Simulation summary

DFT-r2SCAN gives Hf substituting for Nb (next to 3 C) in Nb4CN (P21/m) (12.5% Hf) a unit-cell edge length a of 4.973 angstrom, a lattice constant b of 3.141 angstrom, a cell length c of 10.85 angstrom, an average bond length at the dopant site (3 nearest neighbors) of 2.251 angstrom and a volume change per atom of 1.567 %.